Compound & Symmetry & Functional & Result \\
\hline
ZrAuZn4 & P6/mmm & r2SCAN & E_f -0.3 eV per atom \\
Hf1 Ir7 N16 & P1 & r2SCAN & B0 335 GPa \\
Ba3 O9 Te2 & P63/mmc & an optimally tuned hybrid (PBE-based, with a spin-orbit correction) & calculated Eg^dir − Eg (optimally tuned hybrid) 0.00 eV \\
Cd6MnO8 & Fm-3m & r2SCAN & largest local moment 2.62 Bohr magnetons; Js 0.00 T; energy of the lowest non-ferromagnetic order relative to the ferromagnetic state -4 meV per magnetic atom \\
Ge11 Pt1 Ta18 & C2 & r2SCAN & E_f -0.4 eV per atom \\
Al1 Pd5 Zn2 & Pbam & r2SCAN & V/N 14 Å^3/atom \\
Au2 Pd1 Te6 & P-31m & r2SCAN+rVV10 & energy per unit area required to peel a layer from the bulk 53.1 meV/Å^2; exfoliation energy per unit area without the van der Waals term 33.8 meV/Å^2 \\
tetragonal MoSi2(110) slab & - & r2SCAN & r²SCAN ΔE_ads(O) -0.88 eV; r²SCAN ΔE_ads(N) -1.33 eV; E_ads(N) − E_ads(O) (r2SCAN) -0.457 eV \\